r2SCAN predicts that a freestanding 1.26-nm-thick (10-10)-oriented thin film of tungsten carbide (P-6m2) (10 atomic layers, unlike faces with the top one C-terminated, in a competing spin state with moments of up to 0.2 μB that sum to 0.11 μB) (remark: magnetic here, unlike the bulk, perhaps spuriously; functionals differ widely on its moments) has a ΔE per 10-atom cell with respect to the magnetic configuration with moments of up to 0.2 μB totalling 0.21 μB of -0.001 eV.